Calculated properties

crystal  space group  system  theory  density of states within about 0.2 eV of the Fermi energy [states/eV per atom]  spin polarization near the Fermi level [%]  largest local magnetic moment (spin contribution) [μB]
Co2Pt2Cu  Imm2  (010) surface, 5.4 Å film  r2SCAN  0.743  -44.89  2.213